DFT results

Y3InPN3 (P4/mmm) was studied in SCAN (remark: doubtful: it includes the strain energy of another functional's geometry), where its Y$_3$InN$_4$–Y$_3$InP$_4$ mixing energy (Pm-3m endmembers as reference) equals 269.4 meV atom⁻¹.